Simulation summary

Calculations on AlPO$_{4}$ (P-1) with r²SCAN+rVV10 yield a bulk modulus B of 28 GPa. Experimentally, AlPO4 (berlinite, P3121) has a bulk modulus of 29.3 GPa (single crystal, 298 K, adiabatic).
Calculations on Ce2Mn2Cu6Zn9 (R-3m) with DFT (r2SCAN) yield a ΔE$_{f}$ of -0.20 eV/atom.
With r²SCAN+U, we obtain for Li$_{3}$MnFe$_{4}$O$_{8}$ (P1) a calculated E$_{g}$ (direct) of 1.85 eV.
With DFT (PBE), we obtain for VSbO$_{4}$ (I4$_{1}$md) a D$_{calc}$ of 5.75 g/cm^3, a formation energy with respect to competing phases of 125 meV per atom, a cohesive energy of 5.19 eV/atom and a density of states at the Fermi level of 0.21 per eV per atom. In the lab, VSbO4 (P42/mnm) shows a density of 5980 kg/m³.
With r²SCAN+U, we obtain for Fe4F13 (P4/mmm) a ΔE$_{f}$ of -2.46 eV/atom.
With r²SCAN+U, we obtain for Mn$_{5}$H$_{2}$F$_{8}$ (I4$_{1}$md) a D$_{calc}$ of 3.73 g/cm^3 and a formation energy with respect to competing phases of 33 meV per atom.
Calculations on TlFeCl$_{3}$F (Pm) with hybrid DFT (HSE06) yield a calculated energy band gap of 3.20 eV.
Calculations on MnCoPt$_{2}$ (P4/mmm) with DFT (r2SCAN) yield a volume per atom of 14.1 Å³ per atom.
Calculations on FeOCl·H$_{2}$O (P-1) with r²SCAN+rVV10 yield a maximum local magnetic moment of 3.80 μB, a spontaneous magnetization of 0.00 T and an energy by which FM order is favored over the best competing order of -64 meV per magnetic atom.
With DFT (r2SCAN), we obtain for CaB$_{2}$ (P6/mmm) a D$_{calc}$ of 2.80 g/cm^3, a formation energy with respect to competing phases of 181 meV per atom, a cohesive energy of 5.03 eV/atom and a density of states at the Fermi level of 0.29 per eV per atom.
Calculations on β-CdC$_{2}$O$_{4}$ with hybrid DFT (HSE06) yield a net magnetic moment μ of 0.00 μ_B/atom.
With DFT (r2SCAN), we obtain for ZrFe5 (P63mc) a ΔE$_{f}$ of -0.09 eV/atom.